{"compound": "TaMnGaC", "space_group": "No. 187", "method": "r²SCAN", "remark": "doubtful", "formation energy from the elements [eV/atom]": -0.34}